- hydroxylated m-HfO₂(1̄11) (2.3 terminal OH and 2.3 μ-OH per nm²), band of the Hf-O stretch of OH bonded to Hf (one mode per cell) at the reacting site before the step O-H* + Hf(OMe)4 → O-Hf(OMe)3* + MeOH, simulation cell of 1.3 nm²: r²SCAN+rVV10 (remark: such values missed their lab check in r2SCAN+rVV10; less sure, as it couples to atoms that were held) ω_harm 540 cm⁻¹
- the gas-phase reaction SiCl3(OSiH3) → SiCl2(OSiH3) + Cl: PBE0-D3(BJ) DH_298 (bond dissociation enthalpy) 457.5 kJ mol⁻¹, reaction entropy ΔS_r (298 K, 1 bar) 149 J/(mol K)
- atomic oxygen on the bare Ag(111) surface, coverage of 0.87 nm⁻²: vdW-DF2 min. d(O–Ag), adsorbate O to surface Ag 2.18 Å
- gas-phase dissociative ionization e⁻ + PEt2 → PEt⁺ + C2H5 + 2 e⁻: B2GP-PLYP-D3(BJ)//ωB97X-D3(BJ) (remark: not checked against measurements) 0 K thermochemical threshold energy 10.85 eV
- gas-phase dissociation Mo(NtBu)(OH)⁺ → Mo(NtBu)⁺ + OH: ωB97M-V//ωB97X-D3(BJ) (remark: not checked against measurements) energy change on dissociation at 0 K 4.03 eV
- single Cl atom adsorbed on Ru(0001): RPBE (remark: not checked against measurements) adatom adsorption energy, E_ads = E(slab+atom) − E(slab) − E(atom) -3.426 eV
- amorphous phase of In-Ga-Zn-O with 4:2:3 cation stoichiometry, In atom (neighbours O at 2.09, 2.14, 2.16, 2.16, 2.29 and 2.33 Å; nearest metal Zn at 2.99 Å), quenched, defect-free, sample ID 3: LAK ΔSCF on r²SCAN geometries (remark: not checked against measurements; a learned potential made the glass) In 3d XPS binding energy shift vs. the mean over In atoms in the defect-free film -0.42 eV
- cubic CdTe (F4̄3m, #216), APB on (110), after in-plane rigid-body translation from the ideal structure, free electron concentration 10×10²⁰ cm⁻³: DFT (r2SCAN) (remark: not checked against measurements) planar fault energy 607 mJ/m²
- [Ga(CHO₂)(H₂O)₅]²⁺ in aqueous solution, octahedral, singlet, ligand bound by 1 carboxyl O; ligand, in any protonation state: formate: B3LYP-D4/C-PCM with no outer waters internuclear distance between the most positively charged H and the O bonded to it 0.974 Å, zero point energy E_ZP 394.1 kJ mol⁻¹, ligancy of Ga 6
- S at the Rh/β-Si₃N₄ coincidence phase boundary, (111) plane of Rh against (0001) plane of β-Si₃N₄, one impurity atom per 1.56 nm², near-coincidence match of 25:3 surface cells, in-plane rotation 30°, misfit accommodated by straining Si₃N₄ 2% and 2%: DFT (r2SCAN) (remark: this method missed its lab check; an idealized interface, with no sites tried inside the Si3N4; the host has moments that may be an artifact; includes a transfer of charge that parted faces wouldn't have) Δ(2γ_int) per solute atom in the Rice-Wang model, solute on the Si₃N₄ fracture surface (negative = embrittling) 0.74 eV, change in ideal work of separation per unit area on solute segregation, solute remaining on the Si₃N₄ surface 0.08 J/m²
- B in place of Al paired with Sc in place of Al at the 180° domain wall on (10-10) in wurtzite AlN, the zigzag inversion boundary IDB*, charge 0, defect at (0.333, 0.667, 0) and (-0.333, 0.333, -0.5) of the non-polar parent's cell, one defect per 93 Å² of wall, wall moving held flat: HSE06 on r²SCAN+rVV10 geometries (remark: not checked against measurements) highest overall energy barrier for domain-wall motion past the defect in the easier direction 3.200 eV, overall energy barrier for the domain wall to pass the defect, harder direction 3.324 eV, barrier to domain-wall motion in the defect-free reference, same wall area 3.071 eV
- Re at the bcc Mo Σ13 (510)[001] symmetric tilt boundary, solute on the Mo site 1.6 Å away from the interface plane, boundary area of 0.76 nm² per solute atom: DFT (r2SCAN) (remark: this method missed its lab check) segregation energy relative to a substitutional site in bulk Mo (negative = favorable segregation) -0.04 eV
- O-site vacancy in amorphous quaternary In–Ga–Zn–O, In:Ga:Zn = 10:1:1, sample average: HSE06 + transition-state theory with r²SCAN prefactors (remark: a learned potential made the glass; not checked against measurements) log10 of the defect diffusion coefficient in cm²/s for charge state +2 at 100 °C -18.9, log10 of the defect diffusion coefficient in cm²/s for charge state +2 at 200 °C -15.2, log10 of the defect diffusion coefficient in cm²/s for charge state +2 at 300 °C -12.9, log10 of the defect diffusion coefficient in cm²/s for charge state +2 at 400 °C -11.3
- Cd-substituted wurtzite ZnO (16.7% cation-site substitution), stress-free, Zn₄₀Cd₈O₄₈ SQS supercell, one configuration, monodomain: DFT (PBEsol) (remark: not checked against measurements; the gap is narrow, which makes responses unsure) piezoelectric tensor component e33 1.31 C/m2, piezoelectric tensor component e31 -0.65 C/m2, piezoelectric tensor component e15 -0.51 C/m2, clamped-film piezoelectric coefficient e31,f -1.38 C/m2
- dissociative electron capture by gaseous NbF₅(OH₂) to form the NbF₅⁻ anion and neutral H₂O: ωB97M-V//ωB97X-D3(BJ) (remark: not checked against measurements) 0 K thermochemical threshold energy -1.15 eV
- *BHN(C(CH₃)(NCH₃))(CH₃) → *Me-amd + *BH over Rh(111), Me-amd: N,N'-dimethylacetamidinate: RPBE//rev-vdW-DF2 (remark: not checked against measurements) reaction energy at infinite separation of the adsorbed species -0.02 eV
- the reaction CH3NH* → CH3* + NH* on Si-terminated TaSi2(10-12): rev-vdW-DF2 (remark: the surface itself rearranges) transition-state C–N bond length for the bond being broken 2.15 Å, ν_imag of the transition state (magnitude, slab frozen) 549 cm⁻¹, transition-state net Bader charge of the adsorbate -1.01 e, zero-point energy correction to the forward activation energy -0.17 eV
- amorphous InGaZnO4, In atom (bonded to 5 O; 3.99 Å from the defect) at an O vacancy (charge 0; the missing O was bonded to 2 In and 2 Zn; nearest metals In at 1.7 Å, Zn at 1.8 Å, In at 2.4 Å, Ga at 3.0 Å and Zn at 3.5 Å): DFT (r2SCAN) (remark: such values missed their lab check, which had only other elements; a learned potential made the glass; includes a lasting rearrangement of the glass) nuclear quadrupole interaction constant C_Q(¹¹⁵In) -285 MHz, asymmetry parameter η of the electric field gradient tensor 0.80
- isolated neutral B–S atom pair, lowest-lying state found, unrestricted orbitals: scalar-relativistic r²SCAN net number of unpaired spins at a separation of 0.7 Å 1, net number of unpaired spins at a separation of 0.8 Å 1, net number of unpaired spins at a separation of 0.9 Å 1, net number of unpaired spins at a separation of 1 Å 1, net number of unpaired spins at a separation of 1.1 Å 1, net number of unpaired spins at a separation of 1.2 Å 1
- Si(111), with one H on each top Si atom, etch step (*Si)2Si(OH)2 + H2O(g) + NH3(g) → (*Si)Si(OH)3 + *SiH + NH3(g) (H2O breaking the Si-Si back bond, with NH3 as the proton's relay; once the site has reacted with 1 H2O), 1.15 nm² cell: RPBE//r²SCAN+rVV10 (remark: r2SCAN+rVV10 missed its lab check on barriers; a higher saddle may lie on the way) forward activation barrier starting from the adsorbed reactant 1.53 eV, E_TS − E_separated reactants 1.10 eV, activation energy of the reverse reaction, measured from the adsorbed products 1.64 eV
- the reaction SiF2* → SiF* + F* on Si-terminated IrSi(011) (axes b < a < c): harmonic transition-state theory on RPBE//rev-vdW-DF2 base-10 logarithm of the forward reaction rate constant in s⁻¹ at 200 °C 7.8, base-10 logarithm of the forward reaction rate constant in s⁻¹ at 300 °C 8.6, base-10 logarithm of the forward reaction rate constant in s⁻¹ at 400 °C 9.2, base-10 logarithm of the per-site reverse rate constant in s⁻¹ at 300 °C and unit coverages 8.3, log10 of the fraction of gas-phase collisions with the surface that lead to reaction at 300 °C 0.0
- gas-phase reaction InF3(CO) → InF3 + CO: a collision-limit estimate on ωB97M-V//PBE0-D3(BJ) (remark: not checked against measurements) upper-bound log10 k(p→∞) at 200 °C, with k in s⁻¹ 11.5, upper-bound log10 k(p→∞) at 300 °C, with k in s⁻¹ 12.4, upper-bound log10 k(p→∞) at 400 °C, with k in s⁻¹ 13.0
- sinoite (Si₂ON₂), carbon substitutional on silicon: r²SCAN with HSE06 band edges (remark: an unsure finite-size correction; such peaks were too low in GaN) photoluminescence peak energy for radiative recombination of a valence-band hole with the defect in charge state -2 3.04 eV
- gas-phase dissociative ionization e⁻ + AlH(OtBu) → AlH + OtBu⁺ (rearranged) + 2 e⁻: ωB97M-V//ωB97X-D3(BJ) (remark: not checked against measurements) 0 K thermochemical threshold energy 9.16 eV